formula, symmetry, case, functional, remark, result
"amorphous mixed oxide of indium, gallium and zinc in the atomic proportions 1:3:2", -, "O atom (neighbours Ga at 1.81 Å (which has 4 O), Ga at 1.82 Å (3 O); 3.04 Å from the defect) at an O vacancy holding one H (charge 0; as H on metal; the missing O was bonded to 1 Ga and 3 Zn; nearest metals Zn at 1.4 Å, Ga at 1.8 Å, Ga at 3.2 Å, Zn at 3.4 Å and Ga at 3.6 Å)", LAK on r2SCAN geometries, not checked against measurements; a learned potential made the glass; this form is never the stable one in HSE06, isotropic hyperfine interaction constant of the ¹⁷O nucleus -15.0 MHz; ¹⁷O HFC tensor principal value of least magnitude -5.0 MHz; ¹⁷O HFC tensor principal value of intermediate magnitude -5.1 MHz; oxygen-17 principal hyperfine parameter A of largest magnitude -34.9 MHz
orthorhombic Nb₃B₃C, "Cmcm, #63", "r²SCAN meta-GGA geometry, axes labelled b, a, c from longest to shortest", PBEsol, -, average Fermi velocity 5.47 ×10⁵ m/s
nitrogen-on-oxygen substitutional defect in amorphous indium-gallium-zinc oxide (In:Ga:Zn molar ratio of 5:1:3), -, host O site with Ga/Zn/In/In neighbours originally at 1.92/2.14/2.26/2.28 Å, r2SCAN, "a learned potential made the glass; not checked against measurements, and a related check on crystals missed; one site in one model", "energy change on filling the oxygen vacancy from ½N₂ (charge 0 before and -1 after, Fermi level at the conduction band edge, negative if favourable) -0.51 eV; energy change on filling the oxygen vacancy from ½N₂ (charge +2 before and -1 after, Fermi level at the conduction band edge, negative if favourable) 0.23 eV"
single-silanol-terminated (101) surface of α-cristobalite SiO₂ with a hydroxyl density of 4.9 nm⁻², -, "etch step (*O)SiF3 + H2O(g) → *OH + SiF3(OH)(g) (H2O breaking the last Si-O back bond), simulation box with 1.63 nm² in-plane area", r2SCAN+rVV10, -, "E_HOMO of the reacted slab (E_vac = 0, any gas product removed) -8.08 eV; lowest unoccupied energy level of the slab relative to vacuum after the reaction step and removal of any gaseous product -1.50 eV; outward surface dipole change per cell from before to after the step, with any gas-phase product removed 0.13 e Å"
a-InGaZnO₄ (cooling rate 270 K/ps), -, "O atom (bonded to 2 In and 1 Ga; 2.97 Å from the defect) at interstitial H (charge -1; as a hydroxyl; nearest metals Ga at 2.3 Å, Ga at 2.6 Å, In at 2.9 Å, Ga at 2.9 Å and Zn at 3.0 Å)", LAK on r2SCAN geometries, "such values missed their lab check; a learned potential made the glass; metals trap two of the electrons, and in HSE06 such forms are almost never as stable as charge +1; includes a lasting rearrangement of the glass", C_Q(¹⁷O) 5.10 MHz
adsorbed Ir(CH₂CHCH₂)(CH₂CHCH) on Al/Ir-terminated IrAl(110), -, -, rev-vdW-DF2, -, smallest bond length between Ir of the adsorbate and Al of the surface 2.42 Å; minimum Ir-Ir bond length between adsorbate and surface 2.75 Å; smallest bond length between C of the adsorbate and Ir of the surface 2.11 Å; longest Ir–C bond in the adsorbed species 2.26 Å; length of the longest C-C bond within the adsorbed species 1.48 Å
clean Rh(111), -, "surface Rh atom (bonded to 9 Rh, and to Cl of the adsorbate; 0.1 Å above the adsorbate-free surface's top heavy atom; one of 4 alike) beside intact adsorbed Si2Cl6, surface coverage 1.01 nm⁻²", RPBE ΔSCF on r2SCAN+rVV10 geometries, "its lab check passed, but had no case like this; at best metastable, as a reacted form is lower", "Rh 3d5/2 binding energy (referenced to the Fermi level, calibrated to one measured line) 306.89 eV; Rh 3d5/2 core-level shift with respect to the substrate line -0.33 eV"
hexagonal GaN (gallium(III) nitride), "P6₃mc, #186", "wurtzite phase, under pure shear stress on the (101̄0) plane in the [0001] direction", r2SCAN, -, ε⊥ (normal to the slip plane) at shear strain γ = 21% -1.9 %; ε⊥ (normal to the slip plane) at shear strain γ = 24.5% -2.5 %; ε⊥ (normal to the slip plane) at shear strain γ = 28% -3.2 %; ε⊥ (normal to the slip plane) at shear strain γ = 31.5% -3.8 %
reaction FeF₂(CO)₄⁺(g) → FeF(CO)₄⁺(g) + F(g), -, -, ωB97M-V//ωB97X-D3(BJ), not checked against measurements; a ground state's spin is unsure, 0 K dissociation energy 2.59 eV
Si (silicon), -, "Ga_Si–Cᵢ center, spin-polarized, total moment 1 μB at charge state 0 and 0 μB at charge state -1, not the lowest-energy structure but a metastable one at charge state -1", HSE06, -, mass-weighted lattice relaxation ΔQ between the 0 and -1 charge states 0.78 amu^½ Å; peak atomic displacement for the 0/-1 charge-state pair 0.04 Å
gas-phase dissociative electron attachment e⁻ + BCl2(Me-amd) → BCl2 + Me-amd⁻, -, "Me-amd: N,N'-dimethylacetamidinato", r2SCAN-D4//ωB97X-D3(BJ), not checked against measurements, thermodynamic threshold energy at 0 K 3.36 eV
interstitial F at the asymmetric 70° grain boundary (10 -6 -4 1)/(8 -6 -2 -9) in hcp Ru, -, "site ranked 42 of 79 from the most stable by a learned potential, 0.99 solute atoms per nm²", PBEsol, not checked against measurements; it moved off that site as it relaxed, segregation energy relative to the most stable bulk Ru site (negative = bound) -1.23 eV
rutile TiO2, -, "(110) film strained 50% of the way to the lattice of RuO2, space group Cmm2, the ideal rutile cell's axes a ≤ b, single domain at 0 K and fixed strain", r2SCAN+rVV10 with PBEsol's Born charges and ε∞, "this method missed its lab check; functionals disagree on how polar it is; the cell is polar, so this may be a frozen ferroelectric's response; undoped rutile TiO2 comes out much too soft", mean static dielectric constant ε0 376; zero-frequency dielectric constant for E ⊥ film plane 411; total (electronic + ionic) dielectric constant along a 312; static κ along the b axis 312; c-axis static dielectric constant 500
Si-terminated TaSi₂(101̄2) with additional Si adatoms on top, -, slab area 1.53 × 10⁻¹⁴ cm² per cell, r2SCAN+rVV10//rev-vdW-DF2, not checked against measurements; lies above a mixture of thinner and denser layers in rev-vdW-DF2, "average formation energy per adsorbate at a coverage of 2.0 nm⁻², relative to gas-phase SiH₄ and H₂ -0.28 eV"
free-standing (001) nanosheet of β-Ga₂O₃ (C2/m) containing 6 layers of cations, -, "2×1 slab supercell, top and bottom each binding 2 NH₃ per 37 Å² cell, (hkl) in the 12.2 × 3.0 × 5.8 Å setting", LDA on r2SCAN+rVV10 geometries, not checked against measurements; sensitive to the arrangement of H, magnitude of the vacuum potential step across the slab 0.42 eV
chlorine substituting for oxygen in amorphous indium gallium oxide with In:Ga = 3:1, -, "mean over sites, Fermi level at the conduction band minimum, against ½Cl₂ and ½O₂", r2SCAN, a learned potential made the glass; not checked against measurements; some sites trap no further electrons, ΔEf (charge +1) 1.86 eV
gaseous TiH, -, name: titanium monohydride, ωB97M-V//ωB97X-D3(BJ), not checked against measurements, vertical IE 6.52 eV; first adiabatic ionization energy 6.50 eV; vertical electron affinity 0.65 eV; adiabatic electron affinity 0.67 eV; vertical detachment energy of the anion 0.71 eV
β-Si3N4(0001) with 6.0 NH2 and 6.0 NH per nm², -, "surface N atom (bonded to 2 H and 2 Si; donating 2 H bonds to N; 1.4 Å below the adsorbate-free surface's top heavy atom) beside the adsorbed product of the step N-MoF5* + N2H4 → N-MoF4(NHNH2)* + HF (earlier: MoF6 binds at N-H and loses F as HF), coverage 0.67 per nm²", PBEsol ΔSCF on r2SCAN+rVV10 geometries, "its lab check passed, but had no case like this; the product may have lower forms", binding energy Eb of the nitrogen 1s level with respect to the vacuum level of the surface without adsorbates (calibrated to one measured line) 403.06 eV; N 1s core-level shift with respect to the substrate line 2.51 eV
amorphous In₂O₃ (a-In₂O₃), -, "O atom (bonded to 4 In; 3.39 Å from the defect) at interstitial H (charge +1; as a hydroxyl; nearest metals In at 2.7 Å, In at 2.8 Å, In at 3.1 Å, In at 3.2 Å and In at 3.2 Å)", r2SCAN, "not checked against measurements; a learned potential made the glass; includes a lasting rearrangement of the glass; without the cell's charged background, about 0.2 eV higher per unit of positive charge; with the core hole its sign may differ", initial-state O 1s core-level binding energy shift relative to the O average in the defect-free film 0.08 eV; change in the atom's initial-state O 1s binding energy on introducing the defect 0.05 eV
Ge (Fd-3m) with Te on 3.12% of the Ge sites (1.4×10²¹ cm⁻³), -, "periodic array of neutral dopants, at the undoped r2SCAN lattice, no spin-orbit coupling, conduction band edge taken at L", r2SCAN, not checked against measurements; the sampled k-points may miss some valleys, "Fermi level position above the CBM (pristine host, same electron density, compensating jellium) 0.664 eV"
crystalline silicon (Fd-3m) with 7.7×10²⁰ cm⁻³ of gallium impurities occupying 1.56% of the lattice sites, -, "regularly spaced neutral dopants, constrained to the pristine r2SCAN cell, no SO coupling", HSE06 on r2SCAN geometries, not checked against measurements, "Fermi velocity relative to that of the undoped band, corrected for supercell zone folding 1; Fermi-surface spectral weight of the unfolded band 88 %; Ga character of the band at the Fermi surface 6.6 %; pre-doping band weight on the replaced atom at EF 1.6 %"
wurtzite Al₀.₇₅Sc₀.₂₅N containing 12.5 at.% indium relative to total cations, -, "zero external stress, single Al₃₀Sc₁₂In₆N₄₈ SQS cell, concerted ferroelectric switching via layered hexagonal geometry", r2SCAN, the same calculation in r2SCAN+rVV10 missed its lab check; real films switch at far lower fields, "intrinsic Ec from the steepest slope of the path (forward) 20.4 MV/cm; theoretical intrinsic coercivity from the steepest slope of the polarization-reversal path, backward 20.1 MV/cm"
orthorhombic La₂Au, "Pnma, #62", "structure optimized with r2SCAN, axes chosen so that c > a > b", r2SCAN + SOC, -, Sharvin conductance per unit area through the (001) plane 0.204 ×10¹⁵ S/m²; Sharvin conductance per unit area through the (100) plane 0.342 ×10¹⁵ S/m²; Sharvin conductance per unit area through the (010) plane 0.382 ×10¹⁵ S/m²; Sharvin conductance per unit area through the (110) plane 0.395 ×10¹⁵ S/m²; Sharvin conductance per unit area through the (101) plane 0.303 ×10¹⁵ S/m²; Sharvin conductance per unit area through the (011) plane 0.360 ×10¹⁵ S/m²
Ge (germanium), -, "C_Ge–V_Ge center, overall spin moment 2 μB when the defect charge is -2, 1 μB when it is -3", r2SCAN, the spin is unsure; depends on the cell's size; one charge would lose its carrier to a band, mass-weighted lattice relaxation ΔQ between the -2 and -3 charge states 1.40 amu^½ Å; peak atomic displacement for the -2/-3 charge-state pair 0.06 Å
H interstitial in an amorphous In-Zn mixed oxide (In:Zn = 5:1 by moles of metal), -, realization no. 6 of the 174-atom cell, r2SCAN + transition-state theory, "a learned potential made the glass; the activation energy is too high, to judge by measurements", "defect diffusivity at 100 °C in charge state +1, as log10(D in cm²/s) -18.6; defect diffusivity at 200 °C in charge state +1, as log10(D in cm²/s) -14.9; defect diffusivity at 300 °C in charge state +1, as log10(D in cm²/s) -12.5; defect diffusivity at 400 °C in charge state +1, as log10(D in cm²/s) -10.7"
N on O's site in amorphous In-Ga-Zn oxide (In:Ga:Zn = 5:1:6), -, "at an O site originally bonded to Zn at 1.97 Å, In at 2.05 Å, In at 2.12 Å, Zn at 2.33 Å", DD-PBE0, "a learned potential made the glass; not checked against measurements, and a related check on crystals missed; a single hole may be bound too weakly; one site in one model", (+1/0) donor level below the conduction band 0.94 eV; (0/-1) acceptor level below the conduction band 1.00 eV; (+1/0) donor level above the valence band 1.97 eV; (0/-1) acceptor level above the valence band 1.91 eV
H interstitial in an amorphous In-Zn mixed oxide (In:Zn = 1:2 by moles of metal), -, "model 1 (156 atoms/cell), Fermi level at EC, reservoir ½H₂", HISS, a learned potential made the glass; not checked against measurements, "formation energy E^f[X^q] of the lowest-energy site, q = +1 -0.70 eV; lowest formation energy over sites at charge -1, considering only hydride configurations at -1 0.60 eV"
clean Cu(111), -, "C atom (bonded to H, C and N; 3.0 Å above the adsorbate-free surface's top heavy atom) of intact adsorbed imidazole, surface coverage 1.14 nm⁻²", RPBE ΔSCF on r2SCAN+rVV10 geometries, not checked against measurements; the hole is probably overscreened in this small cell, "core-level C 1s binding-energy shift (relative to C bonded to H, C and N in gaseous imidazole, 1.37 and 1.37 Å from its heavy neighbours, after adding the adsorbate-free surface's work function) -0.39 eV"
CHOH(a) → CH(a) + OH(a) at the Al-terminated Al₃Ti(110) surface, -, -, harmonic transition-state theory on r2SCAN+rVV10//rev-vdW-DF2, the same calculation in rev-vdW-DF2 missed its lab check on barriers, "log10 of the rate constant of the forward reaction in s⁻¹ at 200 °C 12.7; log10 of the rate constant of the forward reaction in s⁻¹ at 300 °C 12.8; log10 of the rate constant of the forward reaction in s⁻¹ at 400 °C 12.8; common logarithm of the rate constant of the back reaction in s⁻¹ per site, at 300 °C and unit coverages -5.2"
an O vacancy near the interface of GeO2 on Ge(001), -, "4.9 Å into the amorphous GeO2 from interface 2, at a site bonded to 2 Ge, Fermi level at the VBM of Ge, against O2 molecules", r2SCAN, one site in one model; not checked against measurements, "ΔEf, charge state 0 3.34 eV; ΔEf, charge state -1 4.22 eV; ΔEf, charge state -2 4.29 eV"
the aqueous cleavage of the Si-N bond of Si(NH2)(OH)2-NHSiH3 (a cluster model of silicon nitride) by F⁻, -, "3 further explicit waters, etchant at 1 mol/L, associative path", DLPNO-CCSD(T)/CBS//B3LYP-D4 plus ωB97M-V/SMD solvation, "this method missed its lab check; in ωB97M-V/SMD it lies below a neighboring minimum, so is no barrier from that side", "relative Gibbs energy of TS4 (Si-N bond breaking, 25 °C, separated reactants set to zero) 47.2 kJ/mol"
rutile-type TiO₂ with 1 Ge substituted for Ti per 8 formula units, -, "(110) film biaxially strained by -2%, space group C2/m, indexed on the ideal rutile cell with a ≤ b", r2SCAN+rVV10, this method missed its lab check; for one orientation of the dopants; r2SCAN+rVV10 missed a lab check of how strain shifts anatase's soft mode; undoped rutile TiO2 comes out much too soft, "soft-mode frequency ωs in the a direction 76 cm-1; frequency of the b-polarised soft phonon 76 cm-1; wavenumber of the soft transverse optical phonon polarised along c 237 cm-1; fractional soft-mode contribution to ε_ion along a 0.19; soft-mode fraction of the ionic dielectric constant along b 0.19; soft-mode fraction of the ionic dielectric tensor component ε_ion,cc 0.26"